Computed values

Q: What does DFT-PBEsol give for orthorhombic ordered Zn0.5Cd0.5S0.5Se0.5 (space group Pmc2_1, #26)?
A: The E_form is -0.67 eV per atom.

Q: What does vdW-DF-cx give for hexagonal Cd2PbS3 (space group P6_3mc, #186) (remark: doubtful: it includes the strain energy of another functional's geometry)?
A: The E_form is -0.59 eV per atom.

Task: estimate the SevenNet-l3i5 (machine-learned potential) result for hexagonal Au3Ag3Sn2 (space group P-6m2, #187).
Answer: E_form -0.04 eV per atom

Task: estimate the rev-vdW-DF2 result for orthorhombic YTi3 (space group Cmcm, #63) (remark: doubtful: it includes the strain energy of another functional's geometry).
Answer: E_form 0.21 eV per atom